Computed values

Ti3MoAl in Cmcm by r²SCAN => states at the Fermi level per eV per atom of its element (Ti 3d) 1.09, states at the Fermi level per eV per atom of its element (Mo 4d) 0.54, states at the Fermi level per eV per atom of its element (Al 3p) 0.36
CrMoHf in Imma, No. 74 by r²SCAN => states at the Fermi level per eV per atom of its element (Hf 5d) 0.50, states at the Fermi level per eV per atom of its element (Mo 4d) 0.38, states at the Fermi level per eV per atom of its element (Cr 3d) 0.60
RhFe4Zr in F-43m, No. 216 by r²SCAN => states at the Fermi level per eV per atom of its element (Zr 4d) 0.66, states at the Fermi level per eV per atom of its element (Fe 3d) 0.63, states at the Fermi level per eV per atom of its element (Rh 4d) 0.76
Ag8BSe6 in Pmn21 by r²SCAN => states at the Fermi level per eV per atom of its element (Ag 4d) 0.27, states at the Fermi level per eV per atom of its element (B 2p) 0.028, states at the Fermi level per eV per atom of its element (Se 4p) 0.96
AlGa2RuSc3Ge2 in Amm2, No. 38 by r²SCAN => states at the Fermi level per eV per atom of its element (Sc 3d) 0.42, states at the Fermi level per eV per atom of its element (Ru 4d) 0.21, states at the Fermi level per eV per atom of its element (Ga 4s) 0.016, states at the Fermi level per eV per atom of its element (Ga 4p) 0.11, states at the Fermi level per eV per atom of its element (Al 3p) 0.095, states at the Fermi level per eV per atom of its element (Ge 4s) 0.004
Ga3Ir2RhZr3 in P-62m, No. 189 by r²SCAN => states at the Fermi level per eV per atom of its element (Zr 4d) 0.50, states at the Fermi level per eV per atom of its element (Rh 4d) 0.55, states at the Fermi level per eV per atom of its element (Ir 5d) 0.36, states at the Fermi level per eV per atom of its element (Ga 4s) 0.019, states at the Fermi level per eV per atom of its element (Ga 4p) 0.38
Mn2Co2Pd2GaAl in P-4m2 by r²SCAN => states at the Fermi level per eV per atom of its element (Mn 3d) 0.26, states at the Fermi level per eV per atom of its element (Co 3d) 0.23, states at the Fermi level per eV per atom of its element (Pd 4d) 0.10, states at the Fermi level per eV per atom of its element (Ga 4s) 0.036, states at the Fermi level per eV per atom of its element (Ga 4p) 0.24, states at the Fermi level per eV per atom of its element (Al 3p) 0.23
InMg5La6 in Cmmm, No. 65 by r²SCAN => states at the Fermi level per eV per atom of its element (La 5d) 1.66, states at the Fermi level per eV per atom of its element (La 4f) 0.13, states at the Fermi level per eV per atom of its element (In 5s) 0.024, states at the Fermi level per eV per atom of its element (In 5p) 0.86
ZnNi2Sc3 in P4/mmm, No. 123 by r²SCAN => states at the Fermi level per eV per atom of its element (Sc 3d) 0.59, states at the Fermi level per eV per atom of its element (Ni 3d) 0.43, states at the Fermi level per eV per atom of its element (Zn 3d) 0.012
Cu2Pd2Ti3As4 in Pm, No. 6 by r²SCAN => states at the Fermi level per eV per atom of its element (Ti 3d) 1.20, states at the Fermi level per eV per atom of its element (Pd 4d) 0.23, states at the Fermi level per eV per atom of its element (Cu 3d) 0.099, states at the Fermi level per eV per atom of its element (As 4s) 0.013, states at the Fermi level per eV per atom of its element (As 4p) 0.14
Fe3Mg4Yb4H22 in P-43m, No. 215 by r²SCAN => states at the Fermi level per eV per atom of its element (Yb 5d) 0.009, states at the Fermi level per eV per atom of its element (Yb 4f) 1.29, states at the Fermi level per eV per atom of its element (Fe 3d) 0.027, states at the Fermi level per eV per atom of its element (H 1s) 0.001
Mg3AuGa3Ge2 in P-62m by r²SCAN => states at the Fermi level per eV per atom of its element (Au 5d) 0.098, states at the Fermi level per eV per atom of its element (Ga 4s) 0.14, states at the Fermi level per eV per atom of its element (Ga 4p) 0.19, states at the Fermi level per eV per atom of its element (Ge 4s) 0.033, states at the Fermi level per eV per atom of its element (Ge 4p) 0.25
CrMn2Pt in P4/mmm by r²SCAN => states at the Fermi level per eV per atom of its element (Cr 3d) 0.17, states at the Fermi level per eV per atom of its element (Mn 3d) 0.34, states at the Fermi level per eV per atom of its element (Pt 5d) 0.071
Ga8Ge in Fmmm, No. 69 by r²SCAN => states at the Fermi level per eV per atom of its element (Ga 4s) 0.090, states at the Fermi level per eV per atom of its element (Ga 4p) 0.28, states at the Fermi level per eV per atom of its element (Ge 4s) 0.062, states at the Fermi level per eV per atom of its element (Ge 4p) 0.40
Mn6Nb5Ti in Immm, No. 71 by r²SCAN => states at the Fermi level per eV per atom of its element (Ti 3d) 0.16, states at the Fermi level per eV per atom of its element (Nb 4d) 0.16, states at the Fermi level per eV per atom of its element (Mn 3d) 0.34
PtRh2W in Ama2, No. 40 by r²SCAN => states at the Fermi level per eV per atom of its element (W 5d) 0.51, states at the Fermi level per eV per atom of its element (Rh 4d) 0.77, states at the Fermi level per eV per atom of its element (Pt 5d) 0.45